Within DFT-PBE, a neutral Mg vacancy in Mg₃Cu₃As₄ (space group P4̄3m, #215) (40-atom supercell, referenced to the pure elements) is found to have a ΔEf of 1.13 eV.